{"compound": "FE Hf0.5Zr0.5O2 (orthorhombic, Pca21, (001) orientation) contacted on both sides by ZrN(001) electrodes shorted together", "system": "8 cation planes thick, ordered alloy, rock-salt ZrN strained to fit the film, abrupt single-domain model, polarization counted from cubic fluorite, at the interface that the polarization points away from", "method": "r2SCAN+rVV10", "remark": "not checked against measurements; the film reconstructed here", "interfacial Hf–N contact density (Hf in the film, N in the electrode) [per nm²]": 1.9, "length of the shortest contact between hafnium in the film and nitrogen in the electrode [Å]": 2.67, "average Hf–N contact length (Hf in the film, N in the electrode) [Å]": 2.67, "area density of Zr···Zr contacts spanning the film–electrode interface [per nm²]": 11.4, "d_min(film Zr–electrode Zr) [Å]": 3.35, "mean Zr–Zr contact length across the film/electrode interface [Å]": 3.54}